Task: estimate the DFT-PBEsol result for the (10-10) Sc3Ga4Ge2 surface (P-62m) (5.9 Å thin film).
Answer: E_surf 1.09 J/m^2

Task: estimate the PBE0@PBE result for the (11-20) surface of MgBeSe2 (P3m1) (7.8 Å film).
Answer: calculated energy gap 4.70 eV

Q: What does DFT-PBEsol give for Al at the Cr position in Cr3Ge (Pm-3n) (sublattice concentration 1/24)?
A: The ΔE_sub is 0.84 eV.

Task: estimate the DFT-PBEsol result for Ni substituting for Cu in CsNpCuS3 (Cmcm) (1 in 6) (remark: doubtful).
Answer: cell length a 3.906 Å, cell parameter along the b axis 15.11 Å, c-axis lattice parameter 10.05 Å, ⟨d_NN⟩ (dopant site, 4-fold coordination) 2.245 Å and change in average atomic volume -0.605 %

Task: estimate the DFT-HSE06 result for the (11-20) surface of NiGeO3 (R-3) (7.4 Å film).
Answer: magnetic moment 0.40 μB per atom

Q: What does r2SCAN+SOC give for the (110) ordered W0.625Mo0.375 surface (P4/mmm) (4.4 Å thin film)?
A: The electron work function is 4.55 eV.

Q: What does r2SCAN+D4 give for the (100) K2MgH3F surface (Immm) (9.9 Å thin film)?
A: The E_surf is 0.44 J/m^2.

Q: What does DFT-PBEsol give for Zr4PdAg (P4/mmm)?
A: The bulk modulus is 124 GPa.

Q: What does PET-MAD-S 1.6 (machine-learned potential) give for Si substituting for B (site 3 of 5) in GaB5P6 (P1) (1 in 10)?
A: The ΔE_sub is 0.61 eV.

Q: What does HISS+SOC give for Ti3FeRu5Si3 (Imm2)?
A: The direction-averaged hole mass m_h (harmonic mean) is 0.284 m₀ and the mixing energy relative to TiFe2Si and TiRu2Si in the Fm-3m structure is 15.54 meV/atom.

Task: estimate the DFT-r2SCAN result for the (10-10) Ca3RhIn3Ge2 surface (P-62m) (12.7 Å thin film).
Answer: average nearest-neighbor distance 2.868 Å, vertical distance between the film's topmost and bottommost nuclei 11.51 Å and shortest interatomic contact 2.762 Å

Task: estimate the DFT-r2SCAN result for the (001) WHg2TlF6 surface (Immm) (9.7 Å thin film).
Answer: density of states N(E) averaged over approximately E_F ± 0.2 eV 1.547 states/eV per atom

Q: What does DFT-r2SCAN give for a neutral O vacancy (next to 1 Sn and 1 Ti) in Ba3Ti2SnO9 (P-3m1) (30-atom cell)?
A: The calculated largest gap near E_F is 1.785 eV and the calculated HOMO-LUMO energy gap ΔE_HL is 1.785 eV.

Q: What does r2SCAN+D3(BJ)-ATM give for V3AsN (Cmcm)?
A: The volume per atom is 11.7 Å³ per atom.

Q: What does DFT-HSE06 give for W at the Mo position in barium molybdate (BaMoO4) (I4_1/amd) (sublattice concentration 1/8)?
A: The cell length a is 8.034 Å, the c-axis lattice parameter is 7.137 Å, the ⟨d_NN⟩ (dopant site, 4-fold coordination) is 1.773 Å and the change in average atomic volume is 0.169 %.

Q: What does DFT-r2SCAN give for CrTaF6 (P4/mmm)?
A: The density of states N(E) averaged over approximately E_F ± 0.4 eV is 0.359 states/eV per atom, the DOS spin polarization near E_F is -21.34 % and the largest local spin magnetic moment μ_spin is 3.317 μB.